Calculated properties

r2SCAN+rVV10 run on tetragonal (P42/nmc) Hf0.5Zr0.5O2 with Ti on 6.25% of the cation sites, clamped to the polar phase's (111) plane at 0% biaxial strain, in its own lowest orientation, one quasi-random Hf15Zr15Ti2O64 cell (remark: the tetragonal cell is distorted, and is tetragonal only on average) finished: effective coordination number (ECN) of Ti = 4.5, mean bond length around Ti = 1.901 angstrom, effective coordination number (ECN) of Hf = 6.3, mean bond length around Hf = 2.119 angstrom, effective coordination number (ECN) of Zr = 6.7, mean bond length around Zr = 2.151 angstrom